With PBEsol, we obtain for YPd$_2$Sn$_2$ (#129) a density of states within about 0.2 eV of the Fermi energy of 0.554 states/eV per atom.

With LDA (VWN), we obtain for Sn2Se3 (R-3m) a density of states within about 0.2 eV of the Fermi energy of 0.420 states/eV per atom.

With PBEsol+SOC, we obtain for the (10-10) surface of UHg2 (P6/mmm) (17.6 Å film) a density of states within about 0.2 eV of the Fermi energy of 1.812 states/eV per atom, a highest spin moment of any atom of 2.797 Bohr magnetons and a largest magnitude of the atomic orbital moment μ$_L$ of 2.089 Bohr magnetons.

Calculations on the (101) Ti$_4$IrCo surface (#123) (11.5 Å film) with PBEsol (remark: doubtful: the cell isn't fully relaxed) yield a density of states within about 0.2 eV of the Fermi energy of 0.904 states/eV per atom and a highest spin moment of any atom of 0.000 Bohr magnetons.

With r2SCAN+rVV10, we obtain for the (100) Ni$_7$In$_3$ surface (#12) (13.0 Å film) a density of states within about 0.2 eV of the Fermi energy of 1.032 states/eV per atom.

With HSE06, we obtain for MgYZn (#189) a density of states within about 0.2 eV of the Fermi energy of 0.548 states/eV per atom.

With vdW-DF3-opt1, we obtain for the (10$\bar{1}$0) Sc$_2$SiTe surface (#166) (6.8 Å film) a density of states within about 0.2 eV of the Fermi energy of 0.886 states/eV per atom.

With PBEsol, we obtain for a (100) film of SrIn2Bi (about 10 Å thick (on the ordered crystal's own axes), with Ga for the outermost In) a density of states within about 0.2 eV of the Fermi energy of 0.368 states/eV per atom.

With SOGGA, we obtain for the (110) YAlSi surface (#109) (7.2 Å film) a density of states within about 0.2 eV of the Fermi energy of 0.463 states/eV per atom.

With r2SCAN, we obtain for the (10$\bar{1}$1) Y$_4$Rh$_2$Au surface (#166) (4.1 Å film) (remark: doubtful) a density of states within about 0.2 eV of the Fermi energy of 1.007 states/eV per atom.

With SOGGA, we obtain for the (101) Y$_2$ScCu$_3$ surface (#123) (6.4 Å film) a density of states within about 0.2 eV of the Fermi energy of 1.125 states/eV per atom.

Calculations on the (010) La$_2$InGe surface (#38) (6.9 Å film) with PBEsol (remark: doubtful: the cell's symmetry or starting geometry may have kept it from a lower structure) yield a density of states within about 0.2 eV of the Fermi energy of 1.427 states/eV per atom.

Calculations on the (100) Ru$_6$Pt surface (#12) (8.8 Å film) with HSE06 yield a density of states within about 0.2 eV of the Fermi energy of 0.898 states/eV per atom.

With r2SCAN-L, we obtain for TaRh (#129) a density of states within about 0.2 eV of the Fermi energy of 0.916 states/eV per atom.

With r2SCAN+SOC, we obtain for the (100) β-MoGe$_2$ surface (8.2 Å film) a density of states within about 0.2 eV of the Fermi energy of 0.595 states/eV per atom.

With LDA, we obtain for RuPdAs (F-43m) a density of states within about 0.2 eV of the Fermi energy of 0.463 states/eV per atom and a Fermi velocity averaged over the Fermi surface of 6.260 10⁵ m/s.